Calculated properties

intermetallic Cu₂Al₃ (P3̄m1, No. 164), hop of a host Al atom into an adjacent Al vacancy, 2.8 Å jump with fractional vector 0.33, 0.67, 0.3, from the 2d Al site to an equivalent one; LAK + a wind-force scattering model (remark: the same calculation in r2SCAN missed its lab check); wind effective valence times resistivity, K, with the current parallel to the atomic jump (negative sign for a wind force along the electron flow) -74 micro-ohm cm
intermetallic Al₅Mo (R3̄c, No. 167), hop of a host Al atom into an adjacent Al vacancy, 2.71 Å jump with fractional vector 0.34, 0, 0.08, from the 12c Al site to the 18e Al site; RPBE + a wind-force scattering model (remark: the same calculation in r2SCAN missed its lab check; the calculated sign isn't robust; its sign is often wrong in transition metals); wind effective valence times resistivity, K, with the current parallel to the atomic jump (negative sign for a wind force along the electron flow) -14 micro-ohm cm
RhSi (Pnma), jump of one host Si atom into a neighboring Si vacancy, 3.62 Å jump with fractional vector 0.13, -0.5, -0.5; PBEsol + a wind-force scattering model (remark: the same calculation in r2SCAN missed its lab check; may be far off, as the crystal has few carriers; its sign is often wrong in transition metals); wind effective valence times resistivity, K, with the current parallel to the atomic jump (negative sign for a wind force along the electron flow) 524 micro-ohm cm
nickel silicide (NiSi) (Pnma, No. 62), hop of a host Si atom into an adjacent Si vacancy, 3.16 Å jump with fractional vector -0.5, 0, 0.33; PBEsol + a wind-force scattering model (remark: the same calculation in r2SCAN missed its lab check; its sign is often wrong in transition metals); wind effective valence times resistivity, K, with the current parallel to the atomic jump (negative sign for a wind force along the electron flow) -33 micro-ohm cm
Ag (Fm3̄m, No. 225), Mo solute–vacancy exchange jump into a neighboring Ag site, 2.9 Å jump with fractional vector 0, 0.5, 0.5; RPBE + a wind-force scattering model (remark: the same calculation in r2SCAN missed its lab check; the functionals differ widely; not relaxed in its magnetic state); wind effective valence times resistivity, K, with the current parallel to the atomic jump (negative sign for a wind force along the electron flow) -343 micro-ohm cm
Mo (Im3̄m, No. 229), Cr solute–vacancy exchange jump into a neighboring Mo site, 2.73 Å jump with fractional vector 0.5, 0.5, 0.5; r²SCAN + a wind-force scattering model (remark: this method missed its lab check; the functionals differ widely; its sign is often wrong in transition metals); wind effective valence times resistivity, K, with the current parallel to the atomic jump (negative sign for a wind force along the electron flow) -116 micro-ohm cm
Ir (Fm3̄m, No. 225), Ga solute–vacancy exchange jump into a neighboring Ir site, 2.72 Å jump with fractional vector 0, 0.5, 0.5; PBEsol + a wind-force scattering model (remark: the same calculation in r2SCAN missed its lab check; its sign is often wrong in transition metals); wind effective valence times resistivity, K, with the current parallel to the atomic jump (negative sign for a wind force along the electron flow) 42 micro-ohm cm
Au (Fm-3m), jump of one solute Hf atom into a neighboring Au vacancy, 2.92 Å jump with fractional vector 0, 0.5, 0.5; LAK + a wind-force scattering model (remark: the same calculation in r2SCAN missed its lab check; may depend on the cell's size); wind effective valence times resistivity, K, with the current parallel to the atomic jump (negative sign for a wind force along the electron flow) -321 micro-ohm cm
cobalt silicide (CoSi₂) (Fm3̄m, No. 225), hop of a host Co atom into an adjacent Co vacancy, 3.76 Å jump with fractional vector 0, 0.5, 0.5; LAK + a wind-force scattering model (remark: the same calculation in r2SCAN missed its lab check; its sign is often wrong in transition metals; the jump passes through an intermediate minimum); wind effective valence times resistivity, K, with the current parallel to the atomic jump (negative sign for a wind force along the electron flow) -514 micro-ohm cm
Ta (Im3̄m, No. 229), Rh solute–vacancy exchange jump into a neighboring Ta site, 2.86 Å jump with fractional vector 0.5, 0.5, 0.5; LAK + a wind-force scattering model (remark: the same calculation in r2SCAN missed its lab check; its sign is often wrong in transition metals); wind effective valence times resistivity, K, with the current parallel to the atomic jump (negative sign for a wind force along the electron flow) 45 micro-ohm cm
molybdenum silicide (Mo₅Si₃) (I4/mcm, No. 140), hop of a host Si atom into an adjacent Si vacancy, 3.79 Å jump with fractional vector -0.17, -0.33, 0.25, from the 8h Si site to the 4a Si site; PBEsol + a wind-force scattering model (remark: the same calculation in r2SCAN missed its lab check; its sign is often wrong in transition metals); wind effective valence times resistivity, K, with the current parallel to the atomic jump (negative sign for a wind force along the electron flow) 116 micro-ohm cm
Al2Lu (Fd-3m), jump of one host Al atom into a neighboring Al vacancy, 2.72 Å jump with fractional vector 0.25, 0, 0.25; RPBE + a wind-force scattering model (remark: the same calculation in r2SCAN missed its lab check; its sign is often wrong in transition metals); wind effective valence times resistivity, K, with the current parallel to the atomic jump (negative sign for a wind force along the electron flow) -183 micro-ohm cm